First-principles data

Within PBE, a nanosheet of ZrSeTe in P3m1, #156 (4-layer slab) is found to have a density of states within about 0.2 eV of the Fermi energy of 0.246 states/eV per atom. Within r2SCAN+rVV10, the (101̄0) surface of molybdenum ruthenium phosphide (MoRuP) in P6̄2m, #189 (d_slab = 5.2 Å) is found to have a density of states within about 0.2 eV of the Fermi energy of 1.134 states/eV per atom. FeB-type titanium monosilicide(010) surface in Pnma, #62 (d_slab = 3.6 Å) was studied in PBEsol, where its density of states within about 0.2 eV of the Fermi energy equals 0.868 states/eV per atom. Within PBEsol, CuBiOTe(100) surface in P4/nmm, #129 (d_slab = 6.0 Å) (remark: doubtful) is found to have a density of states within about 0.2 eV of the Fermi energy of 0.146 states/eV per atom.